formula & system & method & remark & result \\
\hline
bare W(110) surface & (cyclopentadienyl)tris(dimethylamido)hafnium adsorbed on a full inhibitor layer of benzaldehyde (bound by benzaldehyde → C7H5O* + ½ H2; 2.0 per nm²), less one molecule per cell,, 1.48 nm² slab cell, gas phase at 10 Pa & transition-state theory on optB88-vdW//r2SCAN+rVV10 & not checked against measurements; with estimated vibrations & log10(equilibrium coverage) of the molecularly adsorbed species at 250 °C, as a fraction of sites and with reactions neglected -0.4 \\
a-SiO2 with a surface OH coverage of 4.1 per nm² & tetrakis(dimethylamido)titanium adsorbed on a full inhibitor layer of bis(dimethylamino)dimethylsilane (bound by SiMe2(NMe2)2 + H* → SiC4H12N* + C2H7N; 2.1 per nm²), 1.45 nm² slab cell, gas phase at 10 Pa & transition-state theory on optB88-vdW//r2SCAN+rVV10 & not checked against measurements; one patch of a glass that a learned potential made; the slab has a lower form; with estimated vibrations & log10(equilibrium coverage) of the molecularly adsorbed species at 250 °C, as a fraction of sites and with reactions neglected -6.4 \\
amorphous Si3N4 surface with 4.3 NH2 nm⁻² and 4.3 NH nm⁻² & MoCl5 adsorbed on a full inhibitor layer of acetic acid (bound by AcOH + NH2* → C2H3O2* + NH3; 4.3 per nm²), 1.16 nm² slab cell, gas phase at 10 Pa & transition-state theory on rev-vdW-DF2//r2SCAN+rVV10 & not checked against measurements; one patch of a glass that a learned potential made; the slab has a lower form; with estimated vibrations & log10(equilibrium coverage) of the molecularly adsorbed species at 400 °C, as a fraction of sites and with reactions neglected -9.9 \\
hydroxylated (-111) surface of monoclinic ZrO2, with 4.5 bridging OH groups per nm² & tricarbonyl(trimethylenemethane)ruthenium adsorbed on a full inhibitor layer of butylphosphonic acid (bound by BuPO3H2 + OH* → PC4H10O3* + H2O; 4.5 per nm²), less one molecule per cell,, 1.33 nm² slab cell, gas phase at 10 Pa & transition-state theory on rev-vdW-DF2//r2SCAN+rVV10 & not checked against measurements; the reference layer relaxed to a lower form; with estimated vibrations & log10(equilibrium coverage) of the molecularly adsorbed species at 250 °C, as a fraction of sites and with reactions neglected -10.0 \\